Calculated properties

BiSBr (P2_1/m, No. 11), 2D form, 3-layer by TASK → electron band mass 0.34 m_e